First-principles data

Task: estimate the DFT-r2SCAN result for a (010)-oriented Li$_2$Rb$_3$I$_5$ surface (Immm, orthorhombic) (9.1 Å slab).
Answer: VBM depth below vacuum 5.5 eV

Task: estimate the DFT-HSE06 result for a (100)-oriented Al$_4$InN$_5$ surface (I$\bar{4}$, tetragonal) (3.5 Å slab).
Answer: VBM depth below vacuum 6.3 eV

Q: What does DFT-HSE06 give for the (100) surface of MgCdZn4O6 (C2/m) (13.0 Å film)?
A: The VBM depth below vacuum is 6.2 eV.

Task: estimate the optB86b-vdW result for a (11$\bar{2}$0)-oriented LuFrSe$_2$ surface (R$\bar{3}$m, rhombohedral) (10.3 Å slab).
Answer: VBM depth below vacuum 4.0 eV

Task: estimate the DFT-HSE06 result for the (11-20) surface of CsLiTeCl6 (P312) (6.6 Å film).
Answer: VBM depth below vacuum 7.3 eV

Task: estimate the DFT-r2SCAN result for a (010)-oriented InZnGeAs$_3$ surface (Cm, monoclinic) (8.2 Å slab).
Answer: VBM depth below vacuum 5.1 eV

Q: What does DFT-HSE06 give for Te substituting for Se (site 1 of 2) in a sheet of In2SSe2 (1 in 8)?
A: The VBM depth below vacuum is 6.3 eV.

Q: What does DFT-HSE06 give for a (010)-oriented K$_2$BC$_3$N$_3$ surface (Fdd2, orthorhombic) (6.6 Å slab)?
A: The VBM depth below vacuum is 4.2 eV.

Q: What does DFT (LDA) give for a (010)-oriented Sc$_3$AsTe$_3$ surface (P2$_1$/m, monoclinic) (7.9 Å slab)?
A: The VBM depth below vacuum is 5.1 eV.

Q: What does DFT-HSE06 give for a (010)-oriented GaInS$_2$Se surface (Cm, monoclinic) (5.7 Å slab)?
A: The VBM depth below vacuum is 6.6 eV.

Task: estimate the r2SCAN+rVV10 result for a nanosheet of Ge$_4$SSe$_3$ (Cmc2$_1$, orthorhombic) (2-layer stack) (remark: doubtful).
Answer: VBM depth below vacuum 5.1 eV

Q: What does DFT-r2SCAN give for a nanosheet of AlGaSe$_3$?
A: The VBM depth below vacuum is 6.4 eV.

Task: estimate the r2SCAN+rVV10 result for the (110) surface of Rb2NaCrF6 (Fm-3m) (11.9 Å film).
Answer: VBM depth below vacuum 5.3 eV

Q: What does r2SCAN+D3(BJ) give for the (001) surface of Sc2S3 (Fddd) (10.9 Å film)?
A: The VBM depth below vacuum is 5.8 eV.

Task: estimate the DFT-r2SCAN result for the (001) surface of monoclinic FeAsO4 (P21/c) (11.0 Å film) (remark: not the ground state).
Answer: VBM depth below vacuum 6.7 eV

Q: What does DFT-r2SCAN give for a (11$\bar{2}$0)-oriented PuSrO$_4$ surface (R$\bar{3}$m, rhombohedral) (3.9 Å slab)?
A: The VBM depth below vacuum is 4.3 eV.

Q: What does DFT-r2SCAN give for a (010)-oriented CdCu$_2$GeS$_3$Se surface (Cm, monoclinic) (11.7 Å slab)?
A: The VBM depth below vacuum is 5.6 eV.

Q: What does rev-vdW-DF2 give for a nanosheet of SnGeS$_2$Se$_2$ (P2$_1$/m, monoclinic) (2-layer stack)?
A: The VBM depth below vacuum is 5.9 eV.

Q: What does DFT-r2SCAN give for a (101)-oriented Sr$_2$Sb$_2$Te surface (I4/mmm, tetragonal) (12.5 Å slab)?
A: The VBM depth below vacuum is 2.6 eV.

Q: What does DFT-PBEsol give for the (11-20) surface of InAl3N2P2 (P3m1) (3.5 Å film)?
A: The VBM depth below vacuum is 5.6 eV.

Task: estimate the DFT-r2SCAN result for a (001)-oriented surface of avogadrite (KBF$_4$) (10.5 Å slab).
Answer: VBM depth below vacuum 9.3 eV

Task: estimate the DFT (LDA) result for a (100)-oriented ZnRb$_2$AsH surface (P2$_1$/m, monoclinic) (13.4 Å slab).
Answer: VBM depth below vacuum 2.6 eV

Task: estimate the DFT-r2SCAN result for a (100)-oriented BiYSe surface (P4/nmm, tetragonal) (4.2 Å slab).
Answer: VBM depth below vacuum 4.9 eV

Task: estimate the BEEF-vdW result for a (11-20) film of AgInSe2 (about 9 Å thick (on the ordered crystal's own axes)).
Answer: VBM depth below vacuum 5.7 eV

Task: estimate the vdW-DF3-opt2 result for a (001)-oriented YSeO$_3$F surface (P2$_1$/c, monoclinic) (7.0 Å slab).
Answer: VBM depth below vacuum 6.8 eV

Q: What does r2SCAN+D3(BJ) give for a nanosheet of CuAsO$_2$ (P$\bar{1}$, triclinic) (1-layer slab)?
A: The VBM depth below vacuum is 4.5 eV.

Q: What does LAK give for a (001)-oriented RuMo$_2$Te$_4$ surface (P$\bar{1}$, triclinic) (14.1 Å slab)?
A: The VBM depth below vacuum is 4.8 eV.

Q: What does DFT-PBEsol give for the (010) surface of Pb3S2Se (Immm) (12.0 Å film)?
A: The VBM depth below vacuum is 4.4 eV.

Q: What does HISS give for a (010)-oriented Al$_3$InP$_4$ surface (Cm, monoclinic) (7.9 Å slab)?
A: The VBM depth below vacuum is 6.5 eV.

Task: estimate the DFT-HSE06 result for a (001)-oriented ZnSi$_2$O$_5$ surface (Cmcm, orthorhombic) (14.6 Å slab).
Answer: VBM depth below vacuum 8.5 eV

Task: estimate the SCAN+rVV10 result for a (100)-oriented TaCsSBr$_4$ surface (C2, monoclinic) (16.9 Å slab).
Answer: VBM depth below vacuum 6.9 eV

Task: estimate the rVV10 result for a sheet of InSbSSe2 (P3m1) (3 layers) (remark: doubtful).
Answer: VBM depth below vacuum 4.8 eV